Computed values

zinc-blende CdTe in F-43m, Na on Cd's site next to interstitial H, charge 0, C3v symmetry, local vibrational mode: the 3rd highest of 4, 2-fold degenerate by r2SCAN meta-GGA => mode KE fraction on one Cd at 3.23 Å from defect Na (3rd highest of 3 values) 0.03
CuAu-I ordered In0.5Ga0.5As, complex of a hydrogen interstitial defect and a hydrogen interstitial defect (H_{i}–H_{i}), In and Ga in alternate (001) planes (the real alloy is mostly random), charge 0, Cs symmetry, local vibrational mode: the 3rd highest of 4, mainly a rattling of the whole H2 molecule by r2SCAN meta-GGA => mode kinetic energy fraction on the second of the defect's two H atoms 0.51, fractional contribution of one of the defect's two hydrogen atoms to the kinetic energy of the mode 0.48, polar angle θ of the displacement relative to c (other H of the two in the defect) 82 degrees
alpha-quartz germanium dioxide in P3_121, complex of silicon substituting for germanium and aluminum substituting for germanium (SiGe–AlGe), charge -1, C1 symmetry, local vibrational mode: the 8th highest of 11, in a phonon gap by r2SCAN meta-GGA => fractional contribution to the mode kinetic energy from a Ge atom in the neighbourhood of the defect 0.04, proportion of the vibrational mode's kinetic energy carried by an O neighbour 1.75 Å away from the Al of the defect (lesser share of 2 such neighbours) 0.03
germanium, complex of silicon at a substitutional site and arsenic at a substitutional site (SiGe–AsGe), at the measured lattice, charge +1, C3v symmetry, local vibrational mode: the highest of 2, 2-fold degenerate by r2SCAN meta-GGA => mode kinetic energy fraction on the defect Si 0.80, squared amplitude of the normalized mass-weighted eigenvector on a Ge atom 2.41 Å from the defect Si, largest of 3 such values 0.06, fraction of the mode's kinetic energy on a Ge atom 2.41 Å from the defect's Si atom (2nd largest fraction among 3 such atoms) 0.06, mode KE fraction on one Ge at 2.41 Å from defect Si (3rd highest of 3 values) 0.06
gallium phosphide, complex of oxygen substituting for phosphorus and magnesium substituting for gallium (OP–MgGa), charge 0, C3v symmetry, local vibrational mode: the highest of 2, shared by the defect's Mg and O by r2SCAN meta-GGA (remark: the cell may be too small; may lie within the host's longitudinal optical band) => mode kinetic energy fraction on the defect O 0.53, mode kinetic energy fraction on the defect Mg 0.18, angle between ⟨111⟩ and the displacement of the defect O atom 0 degrees
monoclinic HfO2 in P21/c, Li on Hf's site, charge -1, C1 symmetry, local vibrational mode: the only one, mainly a stretch of O-O by r2SCAN meta-GGA (remark: may lie within the host's longitudinal optical band) => mode kinetic energy fraction on O at 1.49 Å from the defect's O 0.51, mode kinetic energy fraction on the defect O 0.49
wurtzite ZnO in P63mc, Li on Zn's site next to interstitial Li, charge 0, Cs symmetry, local vibrational mode: the 7th highest of 8, in a phonon gap by r2SCAN meta-GGA (remark: the structure may be metastable in r2SCAN) => normalized kinetic energy distribution (KED) weight in the mode for a neighboring O atom 1.81 Å away from the defect's Li 0.31, fraction of the mode's kinetic energy on a Zn atom 2.67 Å from the defect's Li atom 0.11, fraction of the mode's kinetic energy on a Zn atom 2.66 Å from the defect's Li atom 0.10, fraction of the mode's kinetic energy on the defect Li atom that is closer to its nearest O 0.10, normalized kinetic energy distribution (KED) weight in the mode for a neighboring O atom 1.82 Å away from the defect's Li 0.06, fraction of the mode's kinetic energy on a Zn atom 2.48 Å from the defect's Li atom 0.04
hexagonal La2O3 in P-3m1, N on O's site next to a vacancy of La, charge +4, at a 4-fold site of O, C1 symmetry, local vibrational mode: the 5th highest of 6, mostly of atoms other than the defect's N by r2SCAN meta-GGA => normalized kinetic energy distribution (KED) weight in the mode for a neighboring O atom 1.28 Å away from the defect's N 0.40, proportion of the vibrational mode's kinetic energy carried by an O neighbour 1.24 Å away from the N of the defect (greater share of 2 such neighbours) 0.27, proportion of the vibrational mode's kinetic energy carried by an O neighbour 1.24 Å away from the N of the defect (lesser share of 2 such neighbours) 0.25, mode kinetic energy fraction on the defect N 0.08
wurtzite GaN in P63mc, B on Ga's site next to B on Ga's site, charge +1, C1 symmetry, local vibrational mode: the 4th highest of 13 found about its light atoms by r2SCAN meta-GGA (remark: further local modes may be missing) => mode kinetic energy fraction on the defect B with the longer nearest-neighbor B–N distance 0.47, normalized kinetic energy distribution (KED) weight in the mode for a neighboring N atom 1.60 Å away from the defect's B 0.10, normalized kinetic energy distribution (KED) weight in the mode for a neighboring N atom 1.66 Å away from the defect's B 0.07, proportion of the vibrational mode's kinetic energy carried by an N neighbour 1.65 Å away from the B of the defect (greater share of 2 such neighbours) 0.07, proportion of the vibrational mode's kinetic energy carried by an N neighbour 1.52 Å away from the B of the defect (greater share of 2 such neighbours) 0.06, normalized kinetic energy distribution (KED) weight in the mode for a neighboring N atom 1.53 Å away from the defect's B 0.05
4H-silicon carbide, complex of a silicon-on-carbon antisite defect and magnesium substituting for silicon (SiC–MgSi), 4H polytype, charge +3, Cs symmetry, local vibrational mode: the 2nd highest of 4, mostly of atoms other than the defect's Si, in a phonon gap by r2SCAN meta-GGA => fraction of the mode's kinetic energy on a C atom 1.97 Å from the defect's Si atom 0.35, fractional contribution to the mode kinetic energy from a C atom in the neighbourhood of the defect 0.13, fraction of the mode's kinetic energy on a C atom 1.88 Å from the defect's Si atom 0.07, fraction of the mode's kinetic energy on a C atom 1.82 Å from the defect's Si atom 0.07, fraction of the mode's kinetic energy on one Si atom 2.44 Å from the defect Si (larger fraction of 2 such atoms) 0.05, fraction of the mode's kinetic energy on a C atom 1.83 Å from the defect's Si atom 0.04
α-beryllium oxide, complex of a hydrogen interstitial defect and fluorine substituting for oxygen (H_{i}–F_{O}), charge 0, Cs symmetry, local vibrational mode: the highest of 3, an asymmetric Be-H-Be stretch by r2SCAN meta-GGA => mode kinetic energy fraction on the defect H 0.97, polar angle θ of the displacement relative to c (defect H) 90 degrees
2H-WSe2 in P63/mmc, O on Se's site next to O on Se's site, 2H polytype, at the measured lattice, charge 0, D3h symmetry, local vibrational mode: the 2nd highest of 4, shared by the defect's O and O by r2SCAN meta-GGA => fractional contribution of one of the defect's two oxygen atoms to the kinetic energy of the mode 0.45, mode kinetic energy fraction on the second of the defect's two O atoms 0.45, squared amplitude of the normalized mass-weighted eigenvector on a W atom 2.07 Å from the defect O, largest of 3 such values 0.03, fraction of the mode's kinetic energy on a W atom 2.07 Å from the defect's O atom (2nd largest fraction among 3 such atoms) 0.03, mode KE fraction on one W at 2.07 Å from defect O (3rd highest of 3 values) 0.03, angle between the c axis and the displacement of one of the two O atoms in the defect 1 degrees
2H-molybdenum disulfide in P6_3/mmc, complex of oxygen substituting for sulfur and nitrogen substituting for sulfur (OS–NS), 2H polytype, at the measured lattice, charge -1, C3v symmetry, local vibrational mode: the highest of 3, shared by the defect's N and O by r2SCAN meta-GGA => mode kinetic energy fraction on the defect N 0.56, mode kinetic energy fraction on the defect O 0.42, polar angle θ of the displacement relative to c (defect N) 0 degrees
zinc telluride, complex of a vacancy on the tellurium sublattice and nitrogen substituting for tellurium (VTe–NTe), charge +1, Cs symmetry, local vibrational mode: the 3rd highest of 6 found about its light atoms, mainly a stretch of Zn-N by r2SCAN meta-GGA (remark: the structure may be metastable in r2SCAN; further local modes may be missing) => mode kinetic energy fraction on the defect N 0.91, fraction of the mode's kinetic energy on a Zn atom 2.01 Å from the defect's N atom 0.06, angle between ⟨111⟩ and the displacement of the defect N atom 9 degrees
carbon in Fd-3m, complex of interstitial carbon and interstitial carbon (C_{i}–C_{i}), charge -1, C1 symmetry, local vibrational mode: the highest of 9 found about its light atoms, mainly a stretch of C-C by r2SCAN meta-GGA => E_kin(atom)/E_kin(mode) for one C at 1.28 Å from the defect C 0.45, kinetic-energy share of the mode on the defect's C lying closer to its nearest C neighbour 0.42, E_kin(atom)/E_kin(mode) for one C at 1.43 Å from the defect C 0.07, E_kin(atom)/E_kin(mode) for one C at 1.36 Å from the defect C 0.04, angle between the atomic displacement and a ⟨110⟩ axis, on the defect C with the shorter nearest-C distance 15 degrees
aluminum nitride, complex of a hydrogen interstitial defect and germanium substituting for aluminum (H_{i}–Ge_{Al}), charge 0, Cs symmetry, local vibrational mode: the highest of 3, mainly a stretch of Ge-H by r2SCAN meta-GGA => mode kinetic energy fraction on the defect H 0.97, polar angle θ of the displacement relative to c (defect H) 81 degrees